Computed values

otherwise H-saturated Si(110) surface, band of the Ge-Si stretch of SiH3 bonded to Ge (mixed with the motion of the slab's own bonds; one mode per cell) at the reacting site after the step SiH4(g) → SiH3* + H* (at two bonded surface atoms (bare Ge and bare Ge)), 1.3 nm² cell
functional: GGA-PBEsol
remark: the product may have lower forms
mean bond distance of the stretching bonds: 2.386 Å

isolated neutral Hg–Bi atom pair, lowest electronic state found, relative to the separate atoms
functional: scalar-relativistic Hartree-Fock
remark: not checked against measurements
interatomic potential at 0.45 Å: 8531.7 eV
interatomic potential at 0.5 Å: 5980.6 eV
interatomic potential at 0.6 Å: 3206.0 eV
interatomic potential at 0.7 Å: 1847.7 eV
interatomic potential at 0.8 Å: 1105.8 eV
interatomic potential at 0.9 Å: 684.4 eV

Ge (space group Fd-3m), Au interstitial at an extrinsic (111) SF, charge +1
functional: r²SCAN (VASP)
remark: not checked against measurements; the reference site may not be converged
energy of segregation to the preferred site within or next to the fault (negative when segregation is favored): -0.129 eV

dissociative electron capture by gaseous GaCl2 to give GaCl + Cl⁻
functional: B2GP-PLYP-D3(BJ)//ωB97X-D3(BJ)
remark: not checked against measurements
thermodynamic threshold (T = 0 K): -1.50 eV

CH3C(O)O* → CH2C(O)O* + H* on Mo(111)
functional: rev-vdW-DF2
C-H separation at the saddle point for the dissociating bond: 1.45 Å
magnitude of the imaginary frequency at the transition state in the rigid-slab approximation: 1087 1/cm
net Bader charge on the adsorbate in the activated complex: -1.07 e
ΔE_ZPE‡ for the forward reaction: -0.17 eV

amorphous indium gallium zinc oxide with an atomic ratio of In:Ga:Zn = 2:1:1, O atom (neighbours Ga at 1.91 Å (which has 5 O), In at 2.06 Å (5 O), In at 2.09 Å (5 O)), defect-free, quenched sample 1, 1 eV broadening, energy scale calibrated to ZnO's measured peak
functional: LAK with a full core hole on r²SCAN geometries
remark: such values missed their lab check; a learned potential made the glass
photon energy at which the O K-edge absorption cross section first reaches 0.25 Mb: 531.81 eV
absorption-weighted mean photon energy ⟨E⟩ at the O K edge from 528 to 548 eV: 538.76 eV
O K-edge NEXAFS peak position (1st of 4): 534.3 eV
position of the 2nd of 4 oxygen K-edge absorption peaks: 537.0 eV
position of the 3rd of 4 oxygen K-edge X-ray absorption peaks: 542.0 eV
energy of the 4th of 4 peaks in the oxygen K-edge X-ray absorption spectrum: 546.4 eV

gas-phase dissociative ionization e⁻ + CuCp(PF3) → Cu(PF3) + Cp⁺ + 2 e⁻
functional: ωB97M-V//ωB97X-D3(BJ)
remark: not checked against measurements
thermodynamic threshold (T = 0 K): 12.17 eV

SiC (space group F-43m), C on Si's site at the antiphase boundary on (110), after sliding sideways from the ideal structure, charge 0
functional: HSE06 on r²SCAN geometries
remark: not checked against measurements; the reference site may not be converged
E_seg at the site nearest the fault plane, negative for binding: -1.705 eV